Calculated properties

the cleavage of the Hf–O bond by aqueous F⁻ in the Hf(OH)<sub>3</sub>-OHf(OH)<sub>3</sub> cluster model of HfO<sub>2</sub> (2 additional explicit water molecules, 1 M etchant, pathway in which the metal first binds the incoming group) was studied in ωB97M-V/SMD//B3LYP-D4 (remark: this method missed its lab check; includes the metal's uptake of water; the metal may hold too few waters; forms with a further bridge, which can be much lower, were left out), where its Gibbs energy of the reactant complex relative to the separated reactants (25 °C) equals -48.5 kJ/mol, its Gibbs energy of the first transition state relative to the separated reactants (Hf-F forms, 25 °C) equals -31.9 kJ/mol, its Gibbs energy of the first intermediate relative to the separated reactants (with the bond whole and a new group other than water on the metal, 25 °C) equals -109.1 kJ/mol, its Gibbs energy of the second transition state relative to the separated reactants (H transfer, 25 °C) equals -55.5 kJ/mol, its Gibbs energy of the second intermediate relative to the separated reactants (with the bond whole and a new group other than water on the metal, 25 °C) equals -113.8 kJ/mol and its Gibbs energy of the third transition state relative to the separated reactants (Hf-O breaks and H transfer, 25 °C) equals -57.5 kJ/mol.
Within r²SCAN+rVV10, a ferroelectric o-phase (Pca21) Hf<sub>0.5</sub>Zr<sub>0.5</sub>O<sub>2</sub> (001) layer between two grounded Mo (110) contacts (8 cation planes thick, ordered alloy, bcc Mo strained to fit the film, abrupt single-domain model, polarization counted from cubic fluorite, with Al in place of the metal of the electrode's first plane at its top interface, polarized toward the top interface, at the interface that the polarization points away from) (remark: not checked against measurements) is found to have a distance from the film's outermost cations to the electrode's first plane of 2.76 Å, a buckling of the electrode's first plane of 0.27 Å, a Bader charge of the nearer half of the electrode of 2.97 e/nm², a mean Bader charge of the film's outermost O of -1.25 e and a greatest height of the film's O beyond its outermost cations of 1.46 Å.